Calculated properties

compound; symmetry; system; functional; median free path ℓ of the phonons that carry heat [nm]; median v_g of heat-carrying phonons [km s⁻¹]; median phonon scattering time for heat-carrying modes [ps]
HgCd2S3; Cc; at 300 K; r2SCAN+rVV10; 8.0; 1.4; 5.8
rhombohedral CrGeTe3; No. 148; calculated at 600 K; r2SCAN+rVV10; 45; 2.0; 21
FrLaF4; Pnma; at 300 K; r²SCAN; 11; 1.6; 7.4
CdSnSbP; Cc; at 300 K; r2SCAN+rVV10; 220; 2.0; 100
cubic TiFeRhAl; No. 216; calculated at 600 K; r²SCAN; 21; 3.4; 7.6
orthorhombic CaMgSi; No. 62; calculated at 600 K; r²SCAN; 11; 3.6; 2.9
trigonal Ni3P2Se8; No. 164; calculated at 300 K; r2SCAN+rVV10; 29; 1.6; 17
cubic Th3Bi4; No. 220; calculated at 600 K; r2SCAN+rVV10; 10; 1.6; 7.0